{"compound": "vacuum-separated Hf0.5Zr0.5O2 (100) slab containing 8 cation planes and constructed from the tetragonal structure (space group P42/nmc)", "system": "3.6 × 3.6 × 5.2 Å cell setting, Hf/Zr ordered in alternate layers, 1 excess O bound as peroxide per 37 Å² of each surface", "method": "HSE06 on r2SCAN+rVV10 geometries", "remark": "this method missed its lab check; it may have no barrier to the lower form; only metastable; the k-mesh can miss a band edge", "ionisation energy from the bulk band edge (face with the higher vacuum level) [eV]": 7.71, "depth of the bulk valence band maximum below the lower of the two surface vacuum levels [eV]": 7.68}
{"compound": "free-standing (001) slab of antipolar orthorhombic (Pbca) ZrO2 with 6 cation layers", "system": "Miller indices based on a 10.1 × 5.3 × 5.1 Å unit cell, unpassivated, 2 La_Zr + 1 V_O per 53 Å² cell, La in the surface cation layer", "method": "r2SCAN+rVV10", "remark": "not checked against measurements; the k-mesh can miss a band edge", "vacuum level on the side nearer the dopants minus the valence band edge energy [eV]": 5.73, "ionisation energy of the far face [eV]": 6.98, "electron affinity χ on the dopant side [eV]": 2.13, "EA (far face) [eV]": 3.38, "calculated E_gap (counting any surface states) [eV]": 3.6}
{"compound": "free-standing (111) slab of polar orthorhombic (Pca21) ZrO2 with 6 cation layers", "system": "P along c, 1 × (+OH⁻ positive face, +H⁺ negative face), 2 Gd-for-Zr substitution and 1 V_O per 46 Å² surface cell, dopants in the inner middle layers", "method": "r2SCAN+rVV10", "remark": "not checked against measurements; the doped film is only metastable; sensitive to the arrangement of H; the k-mesh can miss a band edge; 4f levels left out", "IE (positive polar face) [eV]": 6.53, "ionization energy of the negative polar surface [eV]": 5.54, "Eea (positively polarised face) [eV]": 2.83, "electron affinity (negative polarization face) [eV]": 1.83, "calculated E_gap (counting any surface states) [eV]": 3.7}
{"compound": "a free-standing (101) film of 6 cation layers cut from tetragonal (P42/nmc) ZrO2", "system": "indexed on a 3.6 × 3.6 × 5.2 Å cell, bare, doped with 2 Ga for Zr and 1 O vacancy per 45 Å² cell, dopants in the outermost cation layer", "method": "r2SCAN+rVV10", "remark": "not checked against measurements; the k-mesh can miss a band edge", "vacuum level on the side nearer the dopants minus the valence band edge energy [eV]": 7.30, "ionisation energy of the far face [eV]": 7.16, "electron affinity χ on the dopant side [eV]": 3.29, "EA (far face) [eV]": 3.15, "calculated E_gap (counting any surface states) [eV]": 4.0}
{"compound": "6-cation-layer unsupported (101) slab of anatase TiO2 (space group I41/amd)", "system": "1 Hf_Ti in a bare 2×1 cell of 39 Å², dopants in the first cation layer", "method": "one-shot HSE06 on r2SCAN+rVV10 orbitals and geometries", "remark": "not checked against measurements; the k-mesh can miss a band edge", "vacuum level on the side nearer the dopants minus the valence band edge energy [eV]": 8.54, "ionisation energy of the far face [eV]": 8.40}
{"compound": "unsupported (100) nanosheet comprising 6 cationic layers of m-HfO2 (P21/c)", "system": "top and bottom surfaces each with 1 × (3 O exchanged for 2 N) per 27 Å² cell", "method": "HSE06 on r2SCAN+rVV10 geometries", "remark": "not checked against measurements; the k-mesh can miss a band edge", "energy from the valence band maximum to the vacuum level (average of both surfaces) [eV]": 6.10, "χ (mean of both faces) [eV]": 2.49}
{"compound": "vacuum-separated Hf0.5Zr0.5O2 (101) slab containing 6 cation planes and constructed from the tetragonal structure (space group P42/nmc)", "system": "indexed on a 3.6 × 3.6 × 5.2 Å cell, Hf and Zr in alternate planes, with 2 H2O taken up on each face, doped with 1 Ge for Hf per 45 Å² cell, dopants in the outermost cation layer at the face with the higher vacuum level before doping", "method": "one-shot HSE06 on r2SCAN+rVV10 orbitals and geometries", "remark": "not checked against measurements; sensitive to the arrangement of H; the k-mesh can miss a band edge", "IP at the higher-vacuum-level face (pre-doping) [eV]": 7.57, "ionization energy of the face with the lower pre-doping vacuum level [eV]": 7.43, "EA on the side with the higher vacuum level before dopant incorporation [eV]": 1.71, "EA of the face with the lower vacuum level before doping [eV]": 1.57, "calculated E_gap (counting any surface states) [eV]": 5.9}
{"compound": "free-standing (101) slab of polar orthorhombic (Pca21) ZrO2 with 8 cation layers", "system": "top and bottom surfaces each with 3 adsorbed NH3 per 37 Å² cell, polar direction c", "method": "one-shot HSE06 on r2SCAN+rVV10 orbitals and geometries", "remark": "this method missed its lab check; it may have no barrier to the lower form; sensitive to the arrangement of H; only metastable; the k-mesh can miss a band edge", "IP (bulk VBM, P⁻ surface) [eV]": 6.13}
{"compound": "substrate-free GeO2 film (tetragonal rutile, P42/mnm) with (101) orientation and 6 layers of cations", "system": "relaxed in-plane lattice parameters, as-cut surface areas, clean surfaces", "method": "r2SCAN+rVV10", "remark": "the same calculation in HSE06 missed its lab check; the k-mesh can miss a band edge", "average bulk-referenced IP of the two surfaces [eV]": 7.98}
{"compound": "a free-standing (100) film of 6 cation layers cut from polar orthorhombic (Pca21) ZrO2", "system": "polar axis c, 1×2 cell, bare, doped with 1 Ta for Zr and 1 N for O per 51 Å² cell, dopants in the second cation layer", "method": "r2SCAN+rVV10", "remark": "not checked against measurements; the doped film is only metastable; the k-mesh can miss a band edge", "vacuum level on the side nearer the dopants minus the valence band edge energy [eV]": 7.51, "ionisation energy of the far face [eV]": 7.57, "electron affinity χ on the dopant side [eV]": 3.52, "EA (far face) [eV]": 3.59, "calculated E_gap (counting any surface states) [eV]": 4.0}
{"compound": "free-standing (100) slab of polar orthorhombic (Pca21) ZrO2 with 6 cation layers", "system": "polarization along c, 1×2 supercell of 51 Å², unpassivated, 2 Dy on Zr sites plus 1 V_O, dopants in the central layers", "method": "r2SCAN+rVV10", "remark": "not checked against measurements; the doped film is only metastable; the k-mesh can miss a band edge; 4f levels left out", "IE (higher-E_vac face) [eV]": 7.58, "ionization potential (IP) at the face with the lower vacuum level [eV]": 7.26, "EA (higher-vacuum-level surface) [eV]": 3.86, "electron affinity (EA) on the lower-vacuum-level side [eV]": 3.55, "calculated E_gap (counting any surface states) [eV]": 3.7}
{"compound": "unsupported (001) nanosheet comprising 6 cationic layers of m-Hf0.5Zr0.5O2 (P21/c)", "system": "layer-ordered Hf/Zr, (2×1) surface cell, no adsorbates, 1 Mg on Hf sites with 1 O vacancy per 53 Å² cell, dopants one cation layer below the surface on the face with the lower pre-doping vacuum level", "method": "r2SCAN+rVV10", "remark": "not checked against measurements; the k-mesh can miss a band edge", "IP at the higher-vacuum-level face (pre-doping) [eV]": 8.13, "ionization energy of the face with the lower pre-doping vacuum level [eV]": 8.14, "EA on the side with the higher vacuum level before dopant incorporation [eV]": 3.71, "EA of the face with the lower vacuum level before doping [eV]": 3.72, "calculated E_gap (counting any surface states) [eV]": 4.4}
{"compound": "substrate-free TiO2 film (tetragonal rutile, P42/mnm) with (110) orientation and 6 layers of cations", "system": "2×1 supercell, non-passivated, 2 Lu_Ti and 1 V_O in each 38 Å² cell, dopants placed in the interior (middle) layers", "method": "one-shot HSE06 on r2SCAN+rVV10 orbitals and geometries", "remark": "not checked against measurements; the k-mesh can miss a band edge; 4f levels left out", "IE (higher-E_vac face) [eV]": 8.49, "ionization potential (IP) at the face with the lower vacuum level [eV]": 7.59}